First-principles data

formula; symmetry; theory; remark; E_f [eV per atom]
Cd2SnSe4; I-4, no. 82; PBEsol; -; -0.45
Rb2NbCl4Br2; I4/mmm; PET-OMat-S (machine-learned potential); -; -1.69
HfZr2S2Se4; Cm; HSE06+D3(BJ); doubtful: it includes the strain energy of another functional's geometry; -1.64
Y2Sc3; I4/mmm; r2SCAN; doubtful: it includes the strain energy of another functional's geometry; 0.10
BiSbSe2Te; P21/m, no. 11; rVV10; -; -0.24
Y2AgSn; P4/mmm, no. 123; PET-MAD-S 1.6 (machine-learned potential); -; -0.59
AgCu; P4/nmm, no. 129; vdW-DF3-opt2; doubtful: it includes the strain energy of another functional's geometry; 0.04
Nb3Rh7; C2/m, no. 12; HSE06; doubtful: it includes the strain energy of another functional's geometry; -0.67
CaPdCuGa2; I-4m2, no. 119; r2SCAN+SOC; -; -0.53
Hf2CSe; R3m; PET-OMAD-S (machine-learned potential); -; -1.22
Ta6WC7; C2/m, no. 12; WC; doubtful: it includes the strain energy of another functional's geometry; -0.60
AgGaOS; P21/c, no. 14; MACE-MPA-0 (machine-learned potential); -; -0.95
NaLa2TlSe4; P2/m, no. 10; HSE06; -; -1.78
La3Al3Ga2SnO14; P321, no. 150; PBEsol; -; -2.86
Sc8Fe2InGa5; I4/mmm, no. 139; LDA; doubtful: it includes the strain energy of another functional's geometry; -0.54
Pt10CdSbSi2; I4/mmm, no. 139; r2SCAN; -; -0.50
Pb2CdS3; Immm; SevenNet-l3i5 (machine-learned potential); -; -0.53
Au2Zn3; Fdd2, no. 43; r2SCAN; -; -0.17
Fe4Co3Pd; I4/mmm, no. 139; r2SCAN; doubtful: it relaxed to a cell whose proportions differ from the given one's by over 8%; -0.13
Ag8AlGa5; Pm, no. 6; PET-MAD-S 1.6 (machine-learned potential); -; 0.03
SrB2C2; I4/mcm, no. 140; HSE06; -; -0.33
Bi2Al4O9; Pbam, no. 55; r2SCAN+D3(BJ)-ATM; -; -2.69
Cd4Zn6Te3SSe6; Pm, no. 6; PET-OMat-S (machine-learned potential); -; -0.57
Sr2B4SnPbS12; P-1, no. 2; BEEF-vdW; doubtful: it includes the strain energy of another functional's geometry; -0.73
Zr2Ag2In3Sn; Fmmm, no. 69; LDA; doubtful: it includes the strain energy of another functional's geometry; -0.33
Sc8Te; P-62m, no. 189; r2SCAN; -; -0.33
titanium orthosilicate; P63mc, no. 186; PBEsol; -; -2.96
pyrochlore-type scandium disilicate; -; SevenNet-0 (machine-learned potential); -; -3.11
Sc2Ti2Sn2N; I4/mmm, no. 139; MACE-MPA-0 (machine-learned potential); -; -0.96
MgCd2Te2Se; P1; r2SCAN; -; -0.80
Ag4TeSe5; I4/m, no. 87; rMS-RPBEl; doubtful: it includes the strain energy of another functional's geometry; 0.05
Ti4Nb2Mo; P-1; HSE06; doubtful: it includes the strain energy of another functional's geometry; 0.02